Simulation summary

elementary step CH₄* → CH₃* + H* on the Ni-terminated (100) surface of δ-Ni₂Si (axes b < a < c) by RPBE//rev-vdW-DF2 (remark: not checked against measurements) -> ΔE_r (each adsorbed species calculated separately) 0.47 eV
3C-SiC, Sr(C) defect by r2SCAN with HSE06 band edges (remark: not converged with the cell's size; an unsure finite-size correction) -> (+3/+2) thermodynamic transition level above the valence band edge 1.11 eV, (+3/+2) thermodynamic transition level below the conduction band edge 1.12 eV
amorphous indium gallium zinc oxide with an atomic ratio of In:Ga:Zn = 4:2:3, Zn atom (bonded to 4 O at 1.91 to 2.09 Å), melt-quench model no. 6, without defects by HSE06 on r2SCAN geometries (remark: such values missed their lab check; a learned potential made the glass) -> ⁶⁷Zn quadrupole coupling C_Q (eQV_zz/h) -23.7 MHz
InGaZnO₄ in the amorphous phase, O atom (neighbours Ga at 1.85 Å (which has 4 O), Ga at 1.89 Å (4 O), Zn at 1.93 Å (4 O); 3.27 Å from the defect) at an O vacancy (charge +2; the missing O was bonded to 2 In and 1 Zn; nearest metals In at 2.2 Å, Ga at 2.4 Å, Zn at 2.7 Å, Ga at 3.0 Å and In at 3.0 Å), spectral broadening 1 eV, measured ZnO peak used as the energy calibration standard by r2SCAN with half a core hole (remark: not checked against measurements; a learned potential made the glass) -> O K-edge XAS cross section at the maximum of the sole peak 1.30 Mb
reaction HI* → H* + I* on Sc/Si-terminated ScSi(010) (axes c < a < b) by RPBE//rev-vdW-DF2 (remark: not checked against measurements; the program warned about an electronic state) -> ΔE_r (each adsorbed species calculated separately) -2.47 eV
the reaction CCCHCHCHO* → CHCHCHCC* + O* on Cu(111) by harmonic transition-state theory on r2SCAN+rVV10//rev-vdW-DF2 (remark: the same calculation in rev-vdW-DF2 missed its lab check on barriers) -> log10 of the rate constant of the forward reaction in s⁻¹ at 200 °C -2.3, log10 of the rate constant of the forward reaction in s⁻¹ at 300 °C 0.2, log10 of the rate constant of the forward reaction in s⁻¹ at 400 °C 2.0, log10 of the reverse rate constant in s⁻¹ at 300 °C, per site at unit coverages 3.0
an isolated pair of neutral Zn and Bi atoms, lowest electronic state found by scalar-relativistic r2SCAN -> highest occupied orbital eigenvalue ε_H at 2.4 Å -4.29 eV, highest occupied orbital eigenvalue ε_H at 2.6 Å -4.46 eV, highest occupied orbital eigenvalue ε_H at 2.8 Å -4.62 eV
α-cristobalite SiO2(101) with 4.9 single silanols per nm², reaction O-Zr(NMe2)3* + NH3 → O-Zr(NH2)(NMe2)2* + HNMe2 (co-reactant's ligand exchange; following O-H* + Zr(NMe2)4 → O-Zr(NMe2)3* + HNMe2; the grafted Zr is bonded to one O and one OH of the surface), 1.63 nm² cell by transition-state theory on ωB97M-V//r2SCAN+rVV10 with a CCSD(T) cluster correction (remark: r2SCAN+rVV10 missed its lab check on barriers; a barrierless path may exist; a lower path may exist) -> log10 k (s⁻¹) for barrier crossing from the adsorbed state, 300 °C 2.4, log10 k (s⁻¹) for barrier crossing from the adsorbed state, 400 °C 3.8
dissociation of adsorbed MoH₂ into adsorbed MoH and H on Mo(111) by rev-vdW-DF2 (remark: this method puts whole depositions too far uphill) -> ΔE_r (each adsorbed species calculated separately) 0.15 eV
t-phase ZrO₂ (P42/nmc) doped with 6.25% Sc (cation-site basis) and 3.12% F (anion-site basis), no applied stress, one SQS realization with cell contents Zr₃₀Sc₂O₆₂F₂ by r2SCAN+rVV10 -> mass density 5.958 g/cm^3, effective polar-mode frequency 206 1/cm
Ca/Si co-substituted AlN in the layered hexagonal phase, kept flat, with cation-site fractions of 4.17% and 4.17%, respectively, no applied stress, one SQS realization with cell contents Al₄₄Ca₂Si₂N₄₈ by DFT-r2SCAN (remark: not checked against measurements) -> energy above the wurtzite phase 253.2 meV per formula unit
H2O/2OH defect from one additional water molecule in amorphous In-Ga-Zn-O (cation composition 1:3:2), at a site beside a void where it rests at charge 0 as two hydroxyls, with O bonded to Ga at 1.91 Å, Zn at 2.05 Å, and O bonded to Zn at 2.03 Å, Zn at 2.06 Å, In at 2.17 Å, Fermi level at the conduction band minimum, against water vapour by DD-PBE0 (remark: a learned potential made the glass; not checked against measurements, and a related check on crystals missed; without dispersion; one site in one model; includes a lasting rearrangement of the glass) -> ΔE_f (charge 0) -1.25 eV
fluorinated MgO(111) (13.1 bridging F/nm²) after O → 2 F exchange at 4.4 sites per nm², surface unit cell of 0.92 nm² by HSE06//r2SCAN+rVV10 (remark: a rebuilt layer, which a real surface needn't reach) -> highest occupied state of the slab's upper half relative to the vacuum level -9.01 eV, conduction band edge of the slab's upper half on the absolute (vacuum) scale -2.29 eV
zincblende ZnTe, Naᵢ defect by HSE06 + a hydrogenic model with r2SCAN's band mass (remark: a lower state may be missing; spin-orbit coupling matters here, and is left out; this method missed its lab check) -> (+1/0) thermodynamic transition level above the valence band edge 2.31 eV, (+1/0) thermodynamic transition level below the conduction band edge 0.02 eV
surface decomposition of CH₃CH₂CH* to CH₃CH₂C* + H* on the Al termination of RuAl(100) by r2SCAN+rVV10//rev-vdW-DF2 (remark: the same calculation in rev-vdW-DF2 missed its lab check) -> barrier height from the adsorbed reactant to the transition state 1.38 eV
Ni₂VGa (Fm3̄m), r2SCAN-optimized geometry by PBEsol + Boltzmann transport with a constant mean free path (remark: the same calculation in r2SCAN missed its lab check; the lattice has imaginary phonons at 295 K in one or more functionals) -> ordinary low-field Hall coefficient R_H at 295 K (negative for electrons) 1.80 ×10⁻¹⁰ m³/C